| compound | space group | method | theoretical bandgap energy [eV] |
|---|---|---|---|
| Hf9Ti2Sn5O32 | P2 | r2SCAN meta-GGA | 3.73 |
| NbAsO4 | Pna2_1 | DD-r²SCANH with spin-orbit coupling | 4.75 |